First-principles data

r2SCAN meta-GGA gives BaPtPdIn2 [P4/nmm] an enthalpy of formation of -0.76 eV/atom.
r2SCAN meta-GGA gives zinc incorporated on the aluminum sublattice (site 1 of 5) in GaAl₅P₄As₂ [No. 156] (Zn doping level: 20%) an a of 3.887 Å, a c lattice constant of 19.41 Å, an average nearest-neighbor distance at the 4-coordinate dopant site of 2.437 Å and an atomic volume change ΔΩ/Ω0 of -0.533 %.
HSE06 hybrid DFT gives aluminum incorporated on the platinum sublattice (next to 8 Pt and 4 Zn) in Pt₅Pd₂Zn [No. 139] (1 in every 25 substituted) a substitution energy of -2.57 eV.
r2SCAN meta-GGA gives the (100) surface of Sr2SnSb2 [P4/mbm] (4.1 Å film) an E_surf of 0.56 J m-2.
DFT (PBEsol) predicts that YNbIr₂Sb₂ [No. 31] has an electron effective mass m* of 0.66 m_e.
DFT-LDA predicts that a neutral sulfur vacancy defect in Ba₃In₂O₄S₂ [No. 139] (33-atom simulation cell, with respect to the elemental phases) (remark: doubtful: it includes the strain energy of another functional's geometry) has a ΔEf of 2.59 eV.
HSE06 hybrid DFT predicts that Hf₂RuSi₂(010) surface [No. 12] (film thickness 8.0 Å) has an E_vac − EF of 4.41 eV.
HSE06 hybrid DFT predicts that a neutral Na-on-Tl antisite in Na2TlAs [P21/m] (32-atom cell, from the pure elements) (remark: doubtful: it includes the strain energy of another functional's geometry) has a ΔEf of -0.19 eV.